## amorphous InGaZnO4 with a low mass density of 5.24 g cm⁻³, O atom (bonded to 2 In and 2 Zn at 2.03 to 2.30 Å), undefected host, quenched structure no. 2
r2SCAN with semicore states results
remark: such values missed their lab check; a learned potential made the glass; the sign means little, as η is near 1
¹⁷O quadrupole coupling constant (C_Q): 2.06 MHz